compound, system, theory, remark, result
"freestanding (111)-oriented Hf0.5Zr0.5O2 thin film 8 cation layers thick, cut from the ferroelectric orthorhombic Pca2_1 phase", "polar axis c, Hf and Zr in alternate planes, with 4 × (O replaced by 2 F) on each face per 45 Å² cell", r2SCAN+rVV10, not checked against measurements, mean nearest-neighbor cation–anion distance in cation layer 7 from the polarization's positive face 2.124 Å; mean nearest-neighbor cation–anion distance in cation layer 8 from the polarization's positive face 2.096 Å
a free-standing (011) film of 8 cation layers cut from polar orthorhombic (Pca21) ZrO2, "polar axis c, at -1.5% biaxial strain, bare, faces named by its polarization as cut", r2SCAN+rVV10, "not checked against measurements; the film left that phase as it relaxed, and what it became depends on the search", mean nearest-neighbor cation–anion distance in cation layer 7 from the polarization's positive face 2.140 Å; mean nearest-neighbor cation–anion distance in cation layer 8 from the polarization's positive face 2.112 Å
"freestanding (001)-oriented HfO2 thin film 12 cation layers thick, cut from the ferroelectric orthorhombic Pca2_1 phase", "polar axis c, 1×2 cell, with 1 × (O²⁻ added on the positive face and O²⁻ taken off on the negative face) per 52 Å² cell", r2SCAN+rVV10, not checked against measurements, mean nearest-neighbor cation–anion distance in cation layer 7 from the polarization's positive face 2.132 Å; mean nearest-neighbor cation–anion distance in cation layer 8 from the polarization's positive face 2.131 Å; mean nearest-neighbor cation–anion distance in cation layer 9 from the polarization's positive face 2.131 Å; mean nearest-neighbor cation–anion distance in cation layer 10 from the polarization's positive face 2.129 Å; mean nearest-neighbor cation–anion distance in cation layer 11 from the polarization's positive face 2.124 Å; mean nearest-neighbor cation–anion distance in cation layer 12 from the polarization's positive face 2.039 Å